formula & space group & case & method & remark & result \\
\hline
MgPt$_3$Ga$_3$ & R-3 & - & PET-OMAD-S (machine-learned potential) & - & polycrystalline shear modulus in the Voigt-Reuss-Hill approximation 48.32 GPa; E$_{VRH}$ 130.0 GPa; elastic stiffness coefficient c$_{11}$ 202.1 GPa; elastic stiffness coefficient c$_{12}$ 100.8 GPa; elastic stiffness coefficient c$_{13}$ 112.8 GPa; elastic stiffness coefficient c$_{33}$ 208.6 GPa \\
ZrNi$_4$Ga & F-43m & cadmium-on-gallium substitution, substituted fraction x = 1/4 & LDA & - & DOS within ~0.4 eV of E$_F$ 0.809 states/eV per atom \\
Ta$_2$Nb$_2$Ru & I4/mmm & (110)-oriented surface, 6.8 Å slab & PBEsol & - & calculated bandgap 0.00 eV \\
In2Ga6AsSe7 & P1 & close pair & HSE06+D3(BJ) & doubtful: it includes the strain energy of another functional's geometry & pair association energy (negative favors association) -0.877 eV \\
W$_2$MoS$_4$Se$_2$ & P-6m2 & - & HSE06+D3(BJ) & - & calculated largest energy gap near the Fermi level 1.474 eV; calculated energy of the lowest unoccupied state relative to the highest occupied state 1.474 eV \\
Mg$_4$ZnSn$_3$ & P4/mmm & (110)-oriented surface, 9.1 Å slab & r2SCAN+D3(BJ)-ATM & doubtful & DOS within ~0.2 eV of E$_F$ 0.251 states/eV per atom \\
MgLa2HfO6 & R-3 & - & vdW-DF-C09 & - & directional harmonic mean hole mass ⟨1/m$_h$*⟩⁻¹ 1.070 mₑ \\
Y$_2$PdAs$_2$ & P6$_3$mc & nickel-on-palladium substitution, substituted fraction x = 1/8 & MACE-MPA-0 (machine-learned potential) & - & substitution energy 0.23 eV \\
LiBeAs & P6$_3$mc & (11-20)-oriented surface, 5.8 Å slab & r2SCAN+D4 & - & electron affinity 3.79 eV \\
Sc2VAlO6 & R3 & N substituting for O (site 2 of 2), 4.17% N & r2SCAN+D3(BJ)-ATM & - & total spin magnetic moment of the cell 7 μB; largest local magnetic moment (spin contribution) 1.571 μB \\
CaAl$_2$O$_4$ & P2$_1$/m & zirconium-on-calcium substitution, substituted fraction x = 1/4 & PBEsol & - & substitution energy 3.50 eV \\
Ba$_2$CuO$_3$ & Immm & (100)-oriented surface, 5.6 Å slab & PBEsol & - & surface energy σ 1.35 J/m^2 \\